Computed values

At the PBEsol level, WNb2Mo3 (Amm2, no. 38) shows a lowest zone-center optical phonon frequency (negative if imaginary) of 132.8 cm⁻¹, a λ of 0.261 and a mean free path of electrons at 300 K of 17.78 nm.